gaseous Ta(O)H2, name: dihydridooxotantalum by binary-encounter-Bethe (BEB) theory on Hartree-Fock orbitals with an ωB97M-V threshold (remark: not checked against measurements; Hartree-Fock's electronic state may differ from DFT's) => electron-impact ionization rate coefficient (Maxwellian electrons, kT = 2 eV) 2.3e-16 m³/s, electron-impact ionization rate coefficient (Maxwellian electrons, kT = 3 eV) 1.7e-15 m³/s, electron-impact ionization rate coefficient (Maxwellian electrons, kT = 5 eV) 1e-14 m³/s, electron-impact ionization rate coefficient (Maxwellian electrons, kT = 10 eV) 5.1e-14 m³/s